Simulation summary

r2SCAN meta-GGA gives MoCoB (space group Pnma) a crystallographic density Dx of 9.11 g cm⁻³, an energy relative to competing phases of 5 meV/atom, a cohesive energy of the solid of 5.90 eV per atom and a Fermi-level density of states of 0.26 per eV per atom. r2SCAN meta-GGA predicts that the Al3N4Ta (11-20) surface (space group P63mc) has a specific surface energy of 2.05 J/m^2. r2SCAN meta-GGA gives Ru2ScSi2 (space group I4/mmm) a compression modulus of 175 GPa. r2SCAN+rVV10 predicts that Bi3Cl4NbO5 (space group P21/m) has a volume of 18.8 A^3/atom.